Calculated properties

Compound & Space group & Theory & Remark & Energy of mixing from LaAg2AlIn and LaAg2CdIn in the P4/mmm structure [meV/atom] \\
\hline
La$_{2}$Ag$_{4}$AlCdIn$_{2}$ & P4mm, tetragonal & WC & doubtful: it includes the strain energy of another functional's geometry & 1.796 \\